Simulation summary

[r2SCAN] BaCa2RuFe2O9 [P3m1] (remark: doubtful: the cell and its end members may not have kept one structure): mixing energy relative to Ba3RuFe2O9 and Ca3RuFe2O9 in the P-3m1 structure = 13.18 meV atom⁻¹